{"formula": "CoNa2S2O6", "sg": "C2/m", "xc": "PBE+U", "maximum atom-resolved spin moment [μ_B]": 2.740}